{"formula": "LaIr₂O₆", "sg": "P3̄1m, #162", "xc": "r²SCAN", "modulus of rigidity (G) [GPa]": 43, "tensile modulus [GPa]": 119}
{"formula": "Mo₃C₂H", "sg": "P6̄m2, #187", "xc": "r²SCAN", "modulus of rigidity (G) [GPa]": 210, "tensile modulus [GPa]": 519}
{"formula": "Ni₄Pd₃Cu", "sg": "R3̄m, #166", "xc": "r²SCAN", "modulus of rigidity (G) [GPa]": 74, "tensile modulus [GPa]": 194}
{"formula": "FeGa₃O₆", "sg": "R3m, #160", "xc": "r2SCAN+rVV10", "modulus of rigidity (G) [GPa]": 41, "tensile modulus [GPa]": 111}
{"formula": "Na₂CoO₃", "sg": "Cmc2₁, #36", "xc": "r2SCAN+U", "modulus of rigidity (G) [GPa]": 22, "tensile modulus [GPa]": 60}
{"formula": "CaMg2Se3", "sg": "I4/mmm", "xc": "r2SCAN+rVV10", "modulus of rigidity (G) [GPa]": 41, "tensile modulus [GPa]": 101}
{"formula": "Mn6Ga2Ge", "sg": "C2/m", "xc": "r²SCAN", "modulus of rigidity (G) [GPa]": 49, "tensile modulus [GPa]": 123}
{"formula": "boron oxide", "sg": "Cmcm, #63", "xc": "r2SCAN+rVV10", "modulus of rigidity (G) [GPa]": 47.3, "tensile modulus [GPa]": 113, "measured": "B2O3 (amorphous): shear modulus 6.9 GPa, Young's modulus 17 GPa"}
{"formula": "CoNi₆Pd", "sg": "Fm3̄m, #225", "xc": "r²SCAN", "modulus of rigidity (G) [GPa]": 96, "tensile modulus [GPa]": 247}
{"formula": "Sc₅Nb₃Fe₆Be₉Al", "sg": "R3m, #160", "xc": "r²SCAN", "modulus of rigidity (G) [GPa]": 71, "tensile modulus [GPa]": 175}
{"formula": "NiCoSe4", "sg": "P2/m", "xc": "r²SCAN", "modulus of rigidity (G) [GPa]": 20, "tensile modulus [GPa]": 53}
{"formula": "Mo₆CrRe₂C₉", "sg": "P6̄2m, #189", "xc": "r²SCAN", "modulus of rigidity (G) [GPa]": 279.3, "tensile modulus [GPa]": 673}
{"formula": "ZrMnPd₆", "sg": "P4/mmm, #123", "xc": "r²SCAN", "modulus of rigidity (G) [GPa]": 64, "tensile modulus [GPa]": 170}
{"formula": "zinc-blende silver bromide", "xc": "r²SCAN", "modulus of rigidity (G) [GPa]": 2, "tensile modulus [GPa]": 7, "measured": "AgBr (Fm-3m): Young's modulus 24.7 GPa; AgBr (rocksalt, Fm-3m): shear modulus 9 GPa"}
{"formula": "MgMn₂C", "sg": "P6₃/mmc, #194", "xc": "r²SCAN", "modulus of rigidity (G) [GPa]": 73, "tensile modulus [GPa]": 177}
{"formula": "sodium hexafluoroantimonate", "sg": "R3̄, #148", "xc": "r²SCAN", "modulus of rigidity (G) [GPa]": 10, "tensile modulus [GPa]": 21}
{"formula": "MnNb₂S₄", "sg": "P3̄m1, #164", "xc": "r2SCAN+rVV10", "modulus of rigidity (G) [GPa]": 43, "tensile modulus [GPa]": 107}
{"formula": "B8 iron(II) oxide", "xc": "r2SCAN+rVV10", "modulus of rigidity (G) [GPa]": 115, "tensile modulus [GPa]": 295, "measured": "FeO (cubic, Fm-3m): shear modulus 46.8 GPa (single crystal, isotropic average, zero-pressure intercept of linear fit below 4.7 GPa, GHz ultrasonic interferometry)"}
{"formula": "CoNi₃Pt₂", "sg": "P4/mmm, #123", "xc": "r²SCAN", "modulus of rigidity (G) [GPa]": 88, "tensile modulus [GPa]": 234}
{"formula": "La2MgMoO6", "sg": "P21/c", "xc": "r²SCAN", "modulus of rigidity (G) [GPa]": 68, "tensile modulus [GPa]": 178}
{"formula": "VPd₂Au", "sg": "I4/mmm, #139", "xc": "r²SCAN", "modulus of rigidity (G) [GPa]": 73, "tensile modulus [GPa]": 191}
{"formula": "CoPd5Si2", "sg": "Pmn21", "xc": "r²SCAN", "modulus of rigidity (G) [GPa]": 45, "tensile modulus [GPa]": 124}
{"formula": "Zr₃Ag₂B₄", "sg": "R3̄m, #166", "xc": "r²SCAN", "modulus of rigidity (G) [GPa]": 77.9, "tensile modulus [GPa]": 199}
{"formula": "ScNb₃Fe₈", "sg": "R3m, #160", "xc": "r²SCAN", "modulus of rigidity (G) [GPa]": 93, "tensile modulus [GPa]": 232}